Relaxed structures from a DFT study of these cases:
- C on O's site with added H near the interface of amorphous Al2O3 on amorphous InGa3Zn2O8
- C on O's site near the interface of amorphous Al2O3 on amorphous InGa3Zn2O8

They can include metastable forms and reference structures, such as a clean host or a free molecule. Learned potentials proposed many of the starting structures, and made any amorphous part.

A periodic cell (Al52CGa30HIn10O157Zn20, charge +1), relaxed in HSE06:
271
Lattice="11 0 0 0 11 0 0 0 25.3497" pbc="T T T"
Ga 8.366 3.94 0.237
O 7.881 9.362 0.227
O 0.287 9.91 0.302
In 2.545 3.914 0.394
Zn 7.534 0.3 0.695
Zn 3.599 0.666 0.674
O 5.609 7.197 0.69
Ga 5.55 5.254 0.95
Ga 9.592 9.087 0.937
Ga 3.459 7.35 1.014
O 3.695 5.475 1.136
O 8.941 5.502 1.131
O 5.814 3.191 1.197
In 10.97 6.202 1.209
O 1.526 7.722 1.187
O 2.967 2.305 1.639
O 8.965 2.858 1.618
Zn 10.92 2.912 1.658
O 0.338 1.023 1.751
O 3.295 10.125 1.776
Zn 1.455 9.679 1.908
O 6.265 0.331 2.178
O 8.967 10.539 2.155
O 0.725 4.525 2.328
O 9.867 7.79 2.329
Ga 6.013 2.073 2.594
O 5.988 5.52 2.791
Zn 8.294 6.386 2.772
O 3.952 7.841 2.792
Ga 10.275 0.4 3.119
O 7.244 7.99 3.146
Zn 8.639 3.59 3.324
Ga 2.795 2.031 3.422
Ga 5.614 7.274 3.38
Ga 3.864 9.896 3.496
In 7.271 10.003 3.468
O 0.353 9.848 3.584
O 4.621 2.55 3.803
Zn 4.742 4.573 3.878
O 0.982 6.792 3.922
O 7.193 2.373 4.004
Ga 10.699 8.09 3.959
O 2.856 0.38 4.132
Ga 1.262 4.88 4.052
O 9.905 1.831 4.272
O 8.659 5.188 4.303
Zn 2.831 7.184 4.375
O 1.711 2.985 4.508
O 5.424 9.833 4.463
O 3.094 5.231 4.646
O 8.559 10.644 4.996
O 2.996 8.969 5.098
Zn 1.588 10.356 5.089
O 5.13 7.243 5.199
Ga 8.252 1.471 5.289
Ga 5.495 2.434 5.487
O 5.869 4.253 5.603
O 9.986 7.98 5.626
Zn 10.642 2.942 5.757
O 0.488 4.721 5.777
Ga 4.687 8.91 6.035
In 7.773 4.959 6.198
O 6.609 1.178 6.256
Zn 4.758 5.836 6.421
O 8.707 2.838 6.545
In 2.382 3.817 6.471
O 3.989 2.381 6.585
Zn 10.713 6.314 6.597
O 0.479 10.331 6.61
In 9.002 9.463 6.68
O 6.961 9.048 7.168
O 4.562 10.48 7.205
O 0.817 2.426 7.29
O 9.144 5.7 7.481
O 1.244 7.131 7.506
Ga 6.417 10.783 7.543
Zn 1.481 0.611 7.684
O 3.497 5.095 7.674
O 6.272 5.907 7.673
Ga 0.832 8.84 7.686
O 4.227 7.972 7.816
O 8.497 0.129 8.104
Ga 4.423 1.821 8.258
In 7.894 2.233 8.509
O 10.112 8.962 8.494
Zn 2.767 6.612 8.68
O 2.099 9.752 8.666
O 6.043 1.136 8.823
In 6.216 7.718 8.811
Ga 3.931 9.575 8.761
O 2.857 1.245 9.002
Ga 0.158 2.625 9.026
Ga 5.421 4.788 8.995
O 7.094 3.994 9.269
Zn 8.749 5.143 9.274
O 4.431 3.26 9.446
O 0.056 0.775 9.529
O 9.521 3.154 9.563
O 1.399 3.787 9.68
O 5.522 9.608 9.721
Ga 9.446 10.844 9.752
O 7.917 7.332 9.918
Ga 9.662 7.881 9.913
O 4.946 6.292 10.019
Ga 2.834 2.792 10.323
O 10.166 6.191 10.342
Zn 1.701 10.906 10.273
O 8.162 0.94 10.64
O 2.052 6.793 10.571
Zn 6.236 0.207 10.687
O 9.885 9.452 11.027
In 0.785 5.195 11.158
O 2.87 9.66 11.201
O 2.135 1.46 11.455
H 5.191 3.807 11.459
In 9.027 2.601 11.688
O 3.156 4.061 11.715
Zn 8.034 6.49 11.737
Ga 4.754 6.333 11.883
Ga 2.238 8.1 11.857
O 5.087 0.969 12.065
O 10.977 3.37 12.124
C 4.438 4.33 12.057
O 8.431 4.67 12.136
Zn 3.428 0.07 12.434
O 6.289 7.132 12.368
Ga 0.901 1.516 12.823
O 3.585 7.383 12.949
Ga 9.996 9.101 12.894
O 0.702 8.227 13.001
O 10.064 1.139 13.067
O 8.652 7.872 13.086
Ga 5.696 2.166 13.283
O 0.718 5.546 13.279
O 7.446 2.655 13.358
O 1.783 10.971 13.537
Ga 6.89 8.348 13.592
O 6.7 10.124 13.733
Al 8.133 4.24 13.786
Al 0.242 3.976 13.866
Zn 4.058 4.019 13.946
O 1.445 2.702 14.089
Al 0.733 6.969 14.269
O 9.638 3.867 14.629
O 9.894 9.928 14.562
Ga 9.688 0.765 14.846
O 7.547 5.582 14.778
Al 3.789 7.489 14.79
O 4.27 5.695 15.036
O 5.511 1.488 15.082
O 5.867 7.632 15.088
O 3.452 9.293 15.059
Al 2.072 10.449 15.163
Al 6.52 10.978 15.217
O 2.149 6.789 15.251
O 10.414 7.191 15.394
O 3.327 3.461 15.647
Al 5.936 5.84 15.654
Al 8.8 6.508 15.798
O 8.114 0.486 15.862
Al 1.59 2.488 15.88
O 0.881 4.276 15.883
Al 2.546 5.162 15.931
O 2.427 0.93 16.065
O 10.699 1.851 16.058
O 8.381 8.233 16.122
Al 10.126 8.893 16.058
O 0.827 9.6 16.116
Al 4.85 2.709 16.254
Al 9.942 3.551 16.444
O 5.933 4.125 16.415
O 5.844 9.868 16.422
Al 6.7 8.285 16.717
Al 4.19 9.369 16.691
O 9.095 5.154 16.917
O 8.233 2.86 17.016
O 4.164 7.652 17.004
O 6.838 6.39 17.146
Al 7.44 4.402 17.359
Al 8.08 1.203 17.511
O 4.452 1.955 17.73
O 2.683 5.325 17.658
O 3.066 10.182 17.665
O 1.711 2.574 17.797
Al 1.333 9.607 17.83
Al 2.836 1.007 17.955
O 10.335 9.089 18.109
O 10.479 3.475 18.232
Al 3.026 6.992 18.187
O 6.662 0.597 18.343
O 1.553 7.941 18.288
Al 1.321 4.333 18.407
O 6.948 8.554 18.448
O 9.508 0.778 18.46
Al 0.072 1.786 18.499
O 1.066 0.211 18.578
O 0.242 5.728 18.606
Al 7.374 6.851 18.926
Al 9.586 5.066 18.981
Al 10.892 7.426 18.983
O 7.633 4.788 19.072
O 9.12 6.872 19.063
Al 5.279 1.536 19.268
Al 9.595 10.226 19.346
Al 6.504 10.055 19.431
O 3.543 0.907 19.703
O 4.851 9.347 19.676
O 3.616 6.79 19.811
O 6.106 2.91 20.149
O 2.006 4.252 20.109
O 6.101 6.445 20.09
O 0.608 1.901 20.228
O 8.107 10.057 20.224
Al 1.112 0.162 20.48
Al 6.271 4.702 20.537
O 5.887 0.461 20.648
O 2.198 9.728 20.578
O 9.893 4.718 20.697
O 0.297 7.49 20.703
Al 5.045 7.829 20.668
Al 3.875 10.422 20.704
O 10.572 10.329 20.77
Al 3.071 5.498 20.855
Al 1.414 3.022 21.264
O 4.497 4.59 21.393
Al 6.716 1.822 21.506
Al 0.164 5.824 21.565
Al 1.836 8.153 21.555
O 6.392 8.603 21.598
O 1.925 6.261 21.946
O 3.706 8.245 21.89
Al 7.743 9.586 21.902
O 8.382 2.358 21.989
O 7.3 4.886 22.041
Al 8.984 4.224 22.167
O 1.13 0.417 22.265
O 2.796 2.452 22.266
O 0.515 3.982 22.401
O 4.029 10.94 22.483
Al 10.748 10.191 22.597
Al 4.252 3.38 22.662
O 9.227 9.065 22.722
O 9.898 6.033 22.794
O 7.238 0.112 22.858
O 5.737 2.444 22.852
O 0.937 8.848 23.049
Al 2.595 0.826 23.051
Al 6.668 5.785 23.441
O 5.106 6.428 23.377
Al 8.566 1.38 23.483
Al 4.309 7.941 23.496
Al 5.496 10.83 23.516
Al 9.35 7.482 23.554
O 10.064 0.487 23.875
O 9.335 3.769 23.959
O 7.677 7.125 24.03
Al 0.099 3.973 24.076
O 5.49 9.168 24.133
O 4.135 3.498 24.415
O 2.161 0.547 24.696
O 2.987 8.045 24.655
Al 5.784 2.598 24.772
O 6.7 4.603 24.827
Al 1.154 8.412 24.795
O 5.184 0.871 24.903
O 7.599 1.91 24.874
O 0.988 5.162 25
O 10.365 7.722 24.99
O 0.574 2.604 25.078
Al 6.668 8.202 25.053
Al 0.459 0.764 25.238

A periodic cell (Al52CGa30HIn10O157Zn20, charge +1), relaxed in HSE06:
271
Lattice="11 0 0 0 11 0 0 0 25.3497" pbc="T T T"
Ga 8.389 3.914 0.22
O 7.87 9.375 0.233
O 0.305 9.909 0.282
In 2.567 3.897 0.415
Zn 7.509 0.33 0.678
Zn 3.644 0.649 0.684
O 5.631 7.187 0.72
Ga 9.598 9.094 0.91
Ga 5.566 5.246 0.996
Ga 3.466 7.33 1.027
O 8.96 5.468 1.146
O 5.819 3.201 1.221
O 3.707 5.462 1.151
In 10.981 6.194 1.209
O 1.529 7.713 1.198
O 9.013 2.827 1.59
Zn 10.955 2.889 1.634
O 0.377 1.003 1.746
O 3.006 2.285 1.667
O 3.314 10.084 1.758
Zn 1.462 9.675 1.893
O 8.981 10.54 2.128
O 6.27 0.37 2.195
O 0.746 4.496 2.318
O 9.863 7.793 2.299
Ga 6.014 2.111 2.646
O 5.979 5.508 2.85
Zn 8.293 6.367 2.754
O 3.945 7.779 2.819
Ga 10.288 0.383 3.1
O 7.265 7.947 3.172
Zn 8.698 3.585 3.28
Ga 2.806 2 3.445
In 7.274 9.975 3.399
Ga 5.62 7.274 3.453
Ga 3.866 9.823 3.479
O 0.361 9.832 3.578
O 4.617 2.558 3.884
O 0.916 6.746 3.933
Ga 10.673 8.085 3.936
O 7.237 2.448 3.988
Zn 4.737 4.598 3.97
O 2.909 0.338 4.135
Ga 1.217 4.828 4.057
O 9.901 1.786 4.27
O 8.701 5.172 4.291
Zn 2.776 7.122 4.364
O 5.444 9.649 4.385
O 1.69 2.922 4.536
O 3.033 5.186 4.67
O 8.513 10.63 4.95
O 2.992 8.892 5.075
Zn 1.624 10.309 5.072
Ga 8.206 1.456 5.254
O 5.146 7.12 5.278
Ga 5.387 2.423 5.601
O 9.912 7.976 5.587
Zn 10.702 2.806 5.73
O 5.841 4.234 5.718
O 0.403 4.651 5.764
Ga 4.689 8.798 6.024
In 7.792 4.841 6.135
O 6.542 1.125 6.166
In 2.328 3.858 6.502
Zn 10.597 6.269 6.502
O 8.676 2.795 6.555
Zn 4.755 5.805 6.625
In 8.85 9.412 6.614
O 0.533 10.335 6.6
O 3.939 2.426 6.756
O 4.501 10.38 7.034
O 6.862 9.018 7.171
O 0.859 2.367 7.312
O 1.083 7.097 7.417
O 9.038 5.693 7.485
Ga 6.287 10.767 7.473
Zn 1.57 0.562 7.646
Ga 0.736 8.815 7.647
O 3.348 5.128 7.738
O 6.206 5.855 7.934
O 4.141 7.941 7.894
O 8.511 0.121 7.992
O 9.992 8.971 8.447
Ga 4.357 1.879 8.452
In 7.902 2.145 8.513
Zn 2.589 6.701 8.627
Ga 3.794 9.707 8.673
O 6.022 1.152 8.759
O 1.954 9.483 8.81
O 3.064 0.702 8.898
In 6.063 7.732 8.927
Ga 0.173 2.575 9.028
Zn 8.765 4.985 9.233
Ga 5.506 4.744 9.281
O 0.1 0.748 9.542
O 7.117 3.864 9.473
O 9.522 3.073 9.575
O 5.42 9.651 9.626
Ga 9.506 10.746 9.595
O 4.317 3.282 9.656
O 1.292 3.853 9.652
Ga 9.569 7.913 9.883
O 7.764 7.656 10.118
Zn 1.731 10.881 10.287
O 5.033 6.145 10.382
O 9.908 6.189 10.425
O 8.199 0.781 10.533
O 1.8 6.917 10.488
Zn 6.278 0.09 10.627
Ga 2.742 3.216 10.6
O 9.999 9.442 10.973
In 0.658 5.279 11.213
O 2.853 9.684 11.294
O 2.203 1.628 11.385
In 9.096 2.312 11.69
H 7.219 4.491 11.696
O 2.661 4.574 11.838
Zn 8.203 6.681 11.755
Ga 2.25 8.078 11.829
O 5.187 0.861 11.999
Ga 4.285 5.615 11.99
O 8.032 4.827 12.113
O 10.836 3.398 12.165
Zn 3.542 0.066 12.421
Ga 0.972 1.562 12.775
O 3.638 7.226 12.825
Ga 10.083 9.23 12.841
O 10.209 0.982 13.006
Ga 5.801 2.246 13
C 5.149 4.103 12.969
O 8.643 8.02 13.029
O 0.721 8.29 13.053
O 7.657 2.512 13.172
O 0.295 5.66 13.317
O 1.893 0.087 13.502
Zn 3.328 3.582 13.63
O 6.862 10.284 13.783
Al 0.102 4.037 13.93
Al 7.914 4.226 13.862
O 1.491 2.83 14.006
O 6.091 4.531 13.955
Ga 7.369 8.632 14.208
Al 0.593 7.033 14.339
O 9.495 3.755 14.628
Al 3.782 7.481 14.62
O 9.845 9.969 14.552
Ga 9.693 0.833 14.823
O 7.825 5.768 14.821
O 5.564 1.679 14.942
O 5.906 7.637 14.922
O 3.417 9.265 15.016
O 2.105 6.821 15.137
Al 2.087 10.519 15.126
Al 6.525 0.18 15.217
O 4.247 5.882 15.259
Al 6.007 5.731 15.35
O 10.364 7.325 15.578
O 3.272 3.537 15.672
O 0.802 4.314 15.813
O 8.148 0.602 15.876
Al 1.603 2.581 15.887
Al 2.662 5.263 15.897
O 2.445 1.013 16.005
O 10.743 1.893 16
O 8.213 8.419 15.993
Al 8.743 6.619 16.05
Al 10.115 9.033 16.099
O 0.819 9.732 16.086
Al 4.879 2.86 16.15
O 5.83 9.958 16.33
Al 9.941 3.589 16.449
O 5.963 4.223 16.509
Al 4.191 9.474 16.61
Al 6.434 8.238 16.788
O 9.161 5.178 17.011
O 8.253 2.933 17.085
O 7.001 6.471 17.114
O 4.446 7.85 17.192
Al 7.45 4.485 17.407
Al 8.121 1.274 17.534
O 4.522 2.012 17.625
O 2.696 5.445 17.634
O 3.084 10.28 17.597
O 1.751 2.635 17.79
Al 1.369 9.7 17.789
Al 2.903 1.105 17.895
O 10.345 9.163 18.066
O 10.54 3.513 18.237
Al 3.143 7.093 18.182
O 1.63 8.03 18.225
O 6.697 0.641 18.327
Al 1.378 4.404 18.402
O 6.974 8.623 18.443
O 9.548 0.836 18.476
Al 0.121 1.842 18.532
O 1.096 0.266 18.586
O 0.299 5.786 18.614
Al 9.636 5.124 18.948
Al 7.427 6.929 18.938
Al 10.968 7.487 18.942
O 9.183 6.961 19.003
O 7.664 4.892 19.113
Al 5.327 1.624 19.199
Al 9.618 10.277 19.349
Al 6.535 10.121 19.413
O 3.607 1.002 19.636
O 4.895 9.419 19.712
O 3.646 6.854 19.824
O 6.135 2.992 20.115
O 2.059 4.294 20.099
O 6.137 6.532 20.098
O 0.651 1.938 20.25
O 8.129 10.099 20.231
Al 1.142 0.197 20.488
Al 6.311 4.783 20.533
O 5.91 0.547 20.627
O 2.275 9.807 20.587
O 9.928 4.782 20.671
O 0.358 7.565 20.664
Al 5.074 7.901 20.694
Al 3.944 10.553 20.679
O 10.608 10.353 20.765
Al 3.103 5.553 20.855
Al 1.455 3.077 21.261
O 4.527 4.646 21.403
Al 6.726 1.913 21.479
Al 0.188 5.892 21.531
Al 1.888 8.208 21.548
O 6.408 8.648 21.659
O 1.937 6.298 21.936
O 3.728 8.249 21.919
Al 7.769 9.625 21.91
O 8.403 2.393 21.98
O 7.333 4.926 22.046
Al 9.031 4.283 22.156
O 1.154 0.44 22.28
O 2.824 2.487 22.264
O 0.529 4.015 22.39
O 4.071 10.994 22.476
Al 10.776 10.21 22.597
Al 4.274 3.426 22.665
O 9.253 9.088 22.72
O 5.765 2.501 22.848
O 9.915 6.08 22.756
O 7.263 0.125 22.88
O 0.966 8.868 23.045
Al 2.625 0.858 23.055
O 5.131 6.434 23.421
Al 8.577 1.396 23.465
Al 6.691 5.787 23.466
Al 9.358 7.504 23.547
Al 4.32 7.939 23.52
Al 5.526 10.83 23.519
O 10.08 0.504 23.869
O 9.371 3.813 23.949
Al 0.136 3.978 24.069
O 7.698 7.131 24.051
O 5.48 9.178 24.17
O 4.146 3.5 24.423
O 2.204 0.555 24.701
O 2.992 8.025 24.671
Al 5.803 2.629 24.775
O 6.714 4.596 24.844
Al 1.169 8.405 24.789
O 5.234 0.884 24.908
O 7.626 1.951 24.865
O 1.014 5.16 25.009
O 10.379 7.723 24.98
O 0.612 2.6 25.063
Al 6.667 8.198 25.065
Al 0.49 0.759 25.222

A periodic cell (Al52CGa30HIn10O157Zn20, net moment 1 μB), relaxed in HSE06:
271
Lattice="11 0 0 0 11 0 0 0 25.3497" pbc="T T T"
Ga 8.372 3.931 0.229
O 7.869 9.359 0.233
O 0.289 9.899 0.284
In 2.537 3.888 0.406
Zn 7.531 0.31 0.695
Zn 3.605 0.66 0.678
O 5.607 7.176 0.708
Ga 9.588 9.077 0.932
Ga 5.539 5.229 0.974
Ga 3.441 7.325 1.013
O 3.682 5.455 1.133
O 8.944 5.487 1.144
O 5.789 3.18 1.21
In 10.974 6.182 1.233
O 1.511 7.707 1.189
O 8.984 2.849 1.603
O 0.346 0.998 1.741
O 2.982 2.292 1.671
Zn 10.931 2.887 1.658
O 3.295 10.098 1.753
Zn 1.448 9.675 1.899
O 8.983 10.533 2.146
O 6.274 0.348 2.182
O 0.738 4.49 2.348
O 9.872 7.786 2.329
Ga 6.02 2.086 2.631
O 5.967 5.501 2.815
Zn 8.298 6.383 2.778
O 3.928 7.798 2.789
Ga 10.291 0.38 3.129
O 7.244 7.976 3.109
Zn 8.676 3.604 3.31
Ga 5.609 7.275 3.368
In 7.285 9.991 3.448
Ga 2.813 2.016 3.455
Ga 3.858 9.856 3.474
O 0.37 9.83 3.592
O 4.636 2.53 3.884
O 0.954 6.742 3.921
O 7.25 2.401 3.968
Zn 4.76 4.567 3.954
Ga 10.699 8.076 3.966
O 2.872 0.35 4.126
Ga 1.26 4.828 4.087
O 9.948 1.81 4.281
O 8.665 5.194 4.309
Zn 2.801 7.147 4.375
O 5.437 9.742 4.388
O 1.74 2.958 4.561
O 3.089 5.212 4.712
O 8.569 10.64 4.978
O 3.005 8.926 5.064
Zn 1.619 10.325 5.109
O 5.157 7.2 5.197
Ga 8.248 1.471 5.257
Ga 5.428 2.415 5.608
O 9.963 7.981 5.618
O 5.866 4.227 5.664
Zn 10.679 2.873 5.811
O 0.485 4.678 5.815
Ga 4.706 8.859 6.008
O 6.608 1.156 6.221
In 7.77 4.942 6.203
O 8.722 2.823 6.521
Zn 4.775 5.857 6.476
In 2.377 3.864 6.565
Zn 10.686 6.299 6.586
In 8.969 9.462 6.69
O 0.556 10.309 6.654
O 3.981 2.44 6.77
O 4.556 10.434 7.035
O 6.956 9.068 7.18
O 0.876 2.407 7.375
O 1.268 7.087 7.394
O 9.132 5.676 7.483
Ga 6.337 10.78 7.537
Zn 1.508 0.58 7.729
O 6.261 5.949 7.734
Ga 0.815 8.777 7.715
O 3.561 5.104 7.781
O 4.209 8.011 7.846
O 8.575 0.15 8.107
Ga 4.375 1.895 8.478
In 7.921 2.22 8.474
O 10.083 8.903 8.46
Zn 2.775 6.736 8.677
Ga 3.845 9.76 8.676
O 6.05 1.186 8.787
O 3.089 0.704 8.904
In 6.136 7.758 8.88
O 2.01 9.494 8.868
Ga 5.362 4.802 9.021
Ga 0.207 2.656 9.12
O 7.033 3.956 9.224
Zn 8.69 5.147 9.278
O 9.519 3.155 9.536
O 0.127 0.8 9.615
O 5.503 9.712 9.609
O 4.349 3.272 9.694
O 1.44 3.872 9.667
Ga 9.486 10.87 9.758
O 7.873 7.326 9.916
Ga 9.616 7.885 9.912
O 4.912 6.215 10.138
Zn 1.788 10.922 10.329
O 10.11 6.192 10.35
O 1.948 6.989 10.491
O 8.168 0.939 10.628
Zn 6.238 0.228 10.666
Ga 2.834 3.23 10.732
O 9.869 9.459 11.008
In 0.819 5.349 11.154
O 2.941 9.753 11.342
O 2.241 1.626 11.45
H 5.751 3.918 11.634
In 9.01 2.586 11.666
Zn 8.02 6.496 11.759
Ga 2.308 8.15 11.858
O 10.95 3.378 12.006
O 2.739 4.541 11.992
Ga 4.826 6.159 11.998
O 5.174 1.049 12.068
O 8.382 4.649 12.136
O 6.279 7.222 12.31
Zn 3.527 0.18 12.483
C 5.367 4.213 12.621
Ga 0.938 1.597 12.799
O 3.595 7.298 12.935
Ga 10.008 9.127 12.881
O 10.122 1.159 13.03
O 0.74 8.304 13.029
O 8.662 7.897 13.079
Ga 5.838 2.289 13.224
O 0.458 5.647 13.274
O 7.646 2.541 13.444
O 1.83 0.106 13.524
Ga 6.888 8.387 13.564
Al 0.096 4.018 13.667
Zn 3.593 4.158 13.655
O 6.694 10.163 13.701
Al 8.115 4.236 13.799
O 1.33 2.849 14.102
Al 0.682 7.026 14.28
O 9.87 9.977 14.54
O 9.647 3.931 14.645
Ga 9.662 0.824 14.8
O 7.554 5.611 14.766
Al 3.76 7.489 14.762
O 5.498 1.582 14.982
O 4.236 5.723 15.042
O 3.4 9.306 15.013
O 5.845 7.658 15.05
Al 2.04 10.497 15.131
Al 6.5 0.049 15.162
O 2.112 6.779 15.222
O 10.392 7.253 15.435
O 3.289 3.491 15.533
Al 5.918 5.848 15.594
O 8.094 0.526 15.835
Al 8.775 6.551 15.806
Al 1.548 2.538 15.887
Al 2.589 5.189 15.946
O 2.404 0.977 16.032
O 10.675 1.884 16.04
Al 10.084 8.953 16.048
O 8.339 8.284 16.096
O 0.798 9.657 16.094
Al 4.811 2.776 16.162
O 0.91 4.298 16.178
O 5.927 4.153 16.372
O 5.809 9.928 16.361
Al 9.96 3.594 16.454
Al 4.16 9.418 16.629
Al 6.649 8.321 16.671
O 9.083 5.189 16.922
O 8.224 2.897 17
O 4.163 7.717 16.992
O 6.821 6.419 17.109
Al 7.421 4.435 17.332
Al 8.081 1.238 17.482
O 3.051 10.226 17.628
O 4.456 2.001 17.657
O 2.748 5.372 17.669
O 1.702 2.549 17.824
Al 1.317 9.643 17.801
Al 2.837 1.048 17.921
O 10.31 9.115 18.088
Al 3.035 7.047 18.178
O 6.656 0.628 18.312
O 10.445 3.482 18.257
Al 1.286 4.373 18.262
O 1.546 7.981 18.265
O 6.911 8.592 18.404
O 9.488 0.798 18.459
Al 0.065 1.806 18.524
O 1.038 0.211 18.596
O 0.219 5.765 18.577
Al 7.349 6.888 18.887
O 7.604 4.825 19.05
Al 9.569 5.096 18.961
Al 10.878 7.456 18.955
O 9.096 6.909 19.051
Al 5.282 1.584 19.211
Al 9.578 10.242 19.337
Al 6.493 10.096 19.389
O 3.567 0.947 19.653
O 4.858 9.378 19.696
O 3.6 6.843 19.812
O 1.968 4.281 20.046
O 6.094 2.952 20.12
O 6.089 6.487 20.073
O 8.082 10.044 20.211
O 0.586 1.897 20.253
Al 1.086 0.16 20.488
Al 6.263 4.743 20.514
O 5.888 0.506 20.618
O 2.215 9.76 20.584
O 9.871 4.747 20.68
O 0.295 7.518 20.677
Al 5.03 7.857 20.681
Al 3.885 10.485 20.681
Al 3.041 5.508 20.799
O 10.547 10.328 20.773
Al 1.405 3.064 21.22
O 4.471 4.615 21.369
Al 6.692 1.871 21.48
Al 0.149 5.848 21.532
Al 1.841 8.163 21.541
O 6.366 8.596 21.653
O 1.909 6.265 21.916
O 3.693 8.239 21.91
Al 7.725 9.583 21.895
O 8.364 2.367 21.986
O 7.287 4.902 22.032
O 2.778 2.468 22.237
Al 8.98 4.249 22.159
O 1.118 0.397 22.279
O 0.501 3.994 22.384
O 4.032 10.967 22.469
Al 4.231 3.405 22.646
Al 10.734 10.179 22.599
O 9.209 9.062 22.721
O 5.725 2.478 22.838
O 9.888 6.05 22.772
O 7.224 0.099 22.863
Al 2.587 0.844 23.04
O 0.922 8.831 23.043
O 5.093 6.408 23.406
Al 8.54 1.364 23.465
Al 6.658 5.775 23.453
Al 4.299 7.924 23.505
Al 5.487 10.814 23.516
Al 9.335 7.482 23.555
O 10.045 0.481 23.872
O 9.334 3.795 23.951
O 7.667 7.114 24.046
Al 0.101 3.972 24.064
O 5.463 9.16 24.162
O 4.113 3.487 24.407
O 2.169 0.563 24.692
O 2.97 8.02 24.657
Al 5.773 2.604 24.767
O 6.692 4.585 24.836
Al 1.14 8.392 24.789
O 5.184 0.873 24.893
O 7.594 1.917 24.865
O 0.981 5.15 25.012
O 10.352 7.711 24.992
O 0.571 2.597 25.067
Al 6.655 8.192 25.068
Al 0.458 0.754 25.225
